β-Si3N4(0001) with Si-H and NH surface densities of 6.0 and 6.0 nm⁻², reaction aniline → NHPh* + H* (by N-H scission, opening one of the surface's Si-N bonds), surface cell area 1.50 nm², p = 10 Pa / transition-state theory on r2SCAN+rVV10 (remark: this method missed its lab check on sticking probabilities; the product can fall back, so it assumes a further step that takes 1 s; with estimated vibrations) / log10(r_net / s⁻¹) per site at 150 °C, competing reactions neglected -26.8 / log10(r_net / s⁻¹) per site at 250 °C, competing reactions neglected -24.3 / log10(r_net / s⁻¹) per site at 350 °C, competing reactions neglected -22.6 / log10(r_net / s⁻¹) per site at 450 °C, competing reactions neglected -21.4
OH-terminated amorphous HfO2 (6.7 OH nm⁻²), reaction Hf(NMe2)4 → HfC8H24N4(H)* (in which the surface's O-H bond parts, with what it took from the surface in brackets; Hf(NMe2)4 = tetrakis(dimethylamido)hafnium) at a full inhibitor layer of acetylacetone (enol) (bound by Hacac + OH* → C5H7O2* + H2O; 3.3 per nm²), less one molecule per cell,, surface cell area 1.19 nm², p = 10 Pa / transition-state theory on r2SCAN+rVV10 (remark: not checked against measurements; from a constrained structure, not a true saddle; one patch of a glass that a learned potential made; the product can fall back, so it assumes a further step that takes 1 s; the top may be a constrained point on the way into the layer; with estimated vibrations) / log10(r_net / s⁻¹) per site at 150 °C, competing reactions neglected -13.9 / log10(r_net / s⁻¹) per site at 250 °C, competing reactions neglected -15.2 / log10(r_net / s⁻¹) per site at 350 °C, competing reactions neglected -16.1
clean Cu(111), reaction [C4H9S]* + AlMe2(OiPr) → Me* + [C4H9S]AlMe(OiPr) (AlMe2(OiPr) = isopropoxodimethylaluminium) at a full inhibitor layer of butanethiol (bound by BuSH → C4H9S* + ½ H2; 6.1 per nm²), less one molecule per cell,, surface cell area 1.48 nm², p = 10 Pa / transition-state theory on rev-vdW-DF2//r2SCAN+rVV10 (remark: not checked against measurements; an unconfirmed saddle; the separated products may be too high; with estimated vibrations) / log10(r_net / s⁻¹) per site at 150 °C, competing reactions neglected -6.3 / log10(r_net / s⁻¹) per site at 250 °C, competing reactions neglected -5.4 / log10(r_net / s⁻¹) per site at 350 °C, competing reactions neglected -4.8
SiOCH, modeled as methylated amorphous SiO2 with 2.8 Si-CH3 and 1.4 OH per nm², reaction C3H9Si* + NH3 → C3H11NSi + H* at a full inhibitor layer of (dimethylamino)trimethylsilane (bound by SiMe3(NMe2) + H* → SiC3H9* + C2H7N; 0.7 per nm²), surface cell area 1.45 nm², p = 10 Pa / transition-state theory on rev-vdW-DF2//r2SCAN+rVV10 (remark: r2SCAN+rVV10 missed its lab check on layers' densities and losses; one patch of a glass that a learned potential made; the slab may have a lower form) / log10(r_net / s⁻¹) per site at 150 °C, competing reactions neglected -12.5 / log10(r_net / s⁻¹) per site at 250 °C, competing reactions neglected -10.1 / log10(r_net / s⁻¹) per site at 350 °C, competing reactions neglected -8.4 / log10(r_net / s⁻¹) per site at 450 °C, competing reactions neglected -7.2
clean Ru(0001), reaction Hf(NMe2)4 → C8H23HfN4* + H* (by C-H scission; Hf(NMe2)4 = tetrakis(dimethylamido)hafnium) at a full inhibitor layer of benzenethiol (bound by PhSH → C6H5* + S* + ½ H2; 1.9 per nm²), less one molecule per cell,, surface cell area 1.57 nm², p = 10 Pa / transition-state theory on r2SCAN+rVV10 (remark: not checked against measurements; assumes that the H is carried off; with estimated vibrations) / log10(r_net / s⁻¹) per site at 150 °C, competing reactions neglected 4.1 / log10(r_net / s⁻¹) per site at 250 °C, competing reactions neglected 4.1 / log10(r_net / s⁻¹) per site at 350 °C, competing reactions neglected 4.0
clean W(110), reaction [C2H5S]* + HfCl4 → Cl* + [C2H5S]HfCl3* at a full inhibitor layer of ethanethiol (bound by EtSH → C2H5S* + ½ H2; 6.1 per nm²), less one molecule per cell,, surface cell area 1.48 nm², p = 10 Pa / transition-state theory on optB88-vdW//r2SCAN+rVV10 (remark: not checked against measurements; from a constrained structure, not a true saddle; the product can fall back, so it assumes a further step that takes 1 s; the separated products may be too high; the top may be a constrained point on the way into the layer; with estimated vibrations) / log10(r_net / s⁻¹) per site at 150 °C, competing reactions neglected -2.9 / log10(r_net / s⁻¹) per site at 250 °C, competing reactions neglected -4.9 / log10(r_net / s⁻¹) per site at 350 °C, competing reactions neglected -6.3
OH-terminated amorphous Al2O3 (7.2 OH nm⁻²), reaction O-H* + MoO2Cl2 → O-MoO2Cl* + HCl at a full inhibitor layer of butyl(dimethylamino)dimethylsilane (bound by SiMe2(nBu)(NMe2) + H* → SiC6H15* + C2H7N; 2.7 per nm²), less one molecule per cell,, surface cell area 1.11 nm², p = 10 Pa / transition-state theory on r2SCAN+rVV10 (remark: not checked against measurements; one patch of a glass that a learned potential made; the reference layer relaxed to a lower form; the slab has a lower form; with estimated vibrations) / log10(r_net / s⁻¹) per site at 250 °C, competing reactions neglected 0.9 / log10(r_net / s⁻¹) per site at 400 °C, competing reactions neglected 0.4 / log10(r_net / s⁻¹) per site at 550 °C, competing reactions neglected 0.2
clean Mo(110), reaction Hf(NMe2)4 → C8H23HfN4* + H* (by C-H scission; Hf(NMe2)4 = tetrakis(dimethylamido)hafnium) at a full inhibitor layer of bis(dimethylamino)dimethylsilane (bound by SiMe2(NMe2)2 → SiC6H17N2* + ½ H2; 2.0 per nm²), less one molecule per cell,, surface cell area 1.54 nm², p = 10 Pa / transition-state theory on r2SCAN+rVV10 (remark: not checked against measurements; an unconfirmed saddle; assumes that the H is carried off; the inhibitors move aside, over an unknown barrier; with estimated vibrations) / log10(r_net / s⁻¹) per site at 150 °C, competing reactions neglected 4.1 / log10(r_net / s⁻¹) per site at 250 °C, competing reactions neglected 3.2 / log10(r_net / s⁻¹) per site at 350 °C, competing reactions neglected 1.8